{"formula": "4H-SiC", "case": "Ag_{Si}, 4H polytype, charge +1, spin 1, on the hexagonal site of Si, about C1 symmetry, nucleus: Si with 4 C at 1.85 to 1.89 Å, 1.85 Å from the atom with the most spin", "xc": "DD-PBE0 on HSE06 geometries", "remark": "the isotropic part lacks core polarization", "isotropic ²⁹Si hyperfine parameter A_iso [MHz]": 10.0, "anisotropic ²⁹Si hyperfine constant b (A∥ = a + 2b) [MHz]": -0.31}